First-principles data

r²SCAN gives AgAu2Pt (space group P4/mmm, no. 123) a CIE L* of 80, a CIELAB red-green coordinate a* of 3, a CIE b* of 4 and a CIELAB chroma of 5.